DFT results

cleavage of the Ge–Si bond by H3PO4 in water for the Ge(SiH3)(OH)2-SiH3 cluster model of SiGe, 1 M etchant, 3 more waters treated explicitly, direct channel with no intermediate adduct, distinct from the lowest-lying path found; ωB97M-V/SMD//B3LYP-D4 (remark: this method missed its lab check; ωB97M-V's barriers for Ge and SiGe are far above those from measured etch rates); largest free energy barrier at 25 °C measured from the reactants or any preceding minimum: 164.7 kJ mol⁻¹
C (Fd-3m), uniaxial tension along [100] superimposed on a constant hydrostatic tensile stress of 2 GPa, other stress components relaxed, stress and strain relative to the hydrostatic state; RPBE; true stress at 1% elongation: 9.90 GPa; true stress at 2.5% elongation: 24.4 GPa; true stress at 5% elongation: 47.6 GPa; true stress at 7.5% elongation: 69.4 GPa; true stress at 10% elongation: 89.6 GPa; true stress at 12.5% elongation: 108.2 GPa
gaseous Cu(acac)2, name: bis(acetylacetonato)copper; B2GP-PLYP-D3(BJ)//ωB97X-D3(BJ) (remark: not checked against measurements; a ground state's spin is unsure); IE_ad: 7.93 eV
a-InGaZnO (In:Ga:Zn = 1:3:2), Ga atom (bonded to 5 O; 2.55 Å from the defect) at interstitial H (charge -1; as a hydroxyl; nearest metals Zn at 2.4 Å, Zn at 2.5 Å, Ga at 2.5 Å, Zn at 2.8 Å and In at 3.1 Å); r2SCAN (remark: such values missed their lab check; a learned potential made the glass; metals trap two of the electrons, and in HSE06 such forms are almost never as stable as charge +1; includes a lasting rearrangement of the glass); ⁷¹Ga QCC (C_Q): 14.1 MHz; asymmetry parameter η of the electric field gradient tensor: 0.81
isolated neutral Pd–Lu diatomic system, lowest electronic state found, relative to the separated-atom limit; scalar-relativistic ωB97M-V (remark: not checked against measurements); interaction energy at a separation of 0.35 Å: 10822.5 eV; interaction energy at a separation of 0.4 Å: 7388.9 eV; interaction energy at a separation of 0.45 Å: 5135.8 eV; interaction energy at a separation of 0.5 Å: 3598.6 eV; interaction energy at a separation of 0.6 Å: 1904.3 eV; interaction energy at a separation of 0.7 Å: 1078.7 eV
Mo(110) with 0.9×10¹⁴ O/cm² on its terrace, etch step *Mo + *O → MoO(g) (the Mo is an adatom, and takes O from the terrace), surface unit cell of 1.12 nm²; r2SCAN+rVV10; molybdenum-oxygen distance in the transition-state geometry, for the bond that forms: 2.00 angstrom; length of the shortest of 3 scissile Mo-O bonds in the transition-state geometry: 2.09 angstrom; length of the longest of 3 scissile Mo-O bonds in the transition-state geometry: 4.07 angstrom; lower bound on the imaginary frequency of the transition state: 95 cm^-1
reaction Cu(dmap)2* → Cu(CH3N(CH3)CH2C(CH3)O)(dmap)* + H* on Al-terminated θ-CuAl2(001) precovered with 5.5 CH3 per nm², 1.83 nm² cell, dmap: 1-dimethylamino-2-propoxide; harmonic transition-state theory on rev-vdW-DF2 (remark: this method missed its lab check on clean surfaces' barriers; the surface itself rearranges; the layer rearranges into a higher form than its reference, and a lower one may exist; may be too fast, as any rise to the separated fragments isn't counted); base-10 logarithm of the forward reaction rate constant in s⁻¹ at 200 °C: -5.3; base-10 logarithm of the forward reaction rate constant in s⁻¹ at 300 °C: -2.0; base-10 logarithm of the forward reaction rate constant in s⁻¹ at 400 °C: 0.3; common logarithm of the reaction probability per surface collision from the gas phase at 300 °C, layer blocking not included: 0.0
α-BeO, Ti-on-Be substitution, Δμi = 0 for all elements, relative to the elemental phases; HSE06 (remark: a hybrid suits this metal reservoir poorly; not checked against measurements); formation energy with the Fermi level at midgap: 3.15 eV; q minimizing the formation energy E_f(q) at EF = Eg/2 above the VBM: 1 e; formation energy at the VBM for charge state +2: -4.91 eV; formation energy at the VBM for charge state +1: -1.63 eV; formation energy at the VBM for charge state 0: 3.77 eV; formation energy at the VBM for charge state -1: 12.02 eV
bare Si(100), with buckled dimers (p(2×2)), gain peak (mostly the antisymmetric C-H stretch of CH3 bonded to Si) in the infrared difference spectrum (after less before, reacting groups only, field normal to the surface, 20 cm-1 line width) of the step SiMe3Cl → SiMe3* + Cl*, 1.2 nm² cell; r2SCAN+rVV10 (remark: not checked against measurements; this method's intensities are noisy on Si and Ge, and weak ones by twofold or more; the product may have lower forms); IR intensity increase ΔI per cell, as one line of the same peak height: 14 km/mol
clean Ru(0001), C atom (in C8H20N2Si; bonded to 3 H and C; one of 4 alike) of reacted SiH2(NEt2)2 (split into C8H20N2Si (on Ru) and 2 × H (on Ru)), surface coverage 0.63 nm⁻²; RPBE ΔSCF on r2SCAN+rVV10 geometries (remark: its lab check passed, but had no case like this; other products may be lower; a charge-transfer final state, so the main line may lie higher); C 1s core-level binding energy relative to EF (calibrated against one experimental peak): 284.99 eV
gas-phase reaction [Mo(OEt)5]2 → 2 Mo(OEt)5; r2SCAN-D4//PBE0-D3(BJ) (remark: not checked against measurements; a ground state's spin is unsure); heat of dissociation at 298 K: 130.5 kJ mol⁻¹
bare RuAl(110) surface, N atom (in C4H12N2Si; bonded to 2 C and Si) of reacted SiH2(NMe2)2 (split into C4H12N2Si (on Al and Ru) and 2 × H (on Ru)), surface coverage 1.00 nm⁻²; PBEsol ΔSCF on r2SCAN+rVV10 geometries (remark: not checked against measurements; other products may be lower); core-level N 1s binding-energy shift (relative to N bonded to 2 C and Si in gaseous SiH2(NMe2)2, after adding the adsorbate-free surface's work function): -1.00 eV